Computed values

Ge2 Hf2 P1 Ti1 Zr3 in #38, Amm2 ordering, 33% unlike pairs
functional: MACE-MPA-0 (machine-learned potential)
relative energy vs. the Amm2 ordering with 67% heteroatomic pairs: 5.462 meV atom⁻¹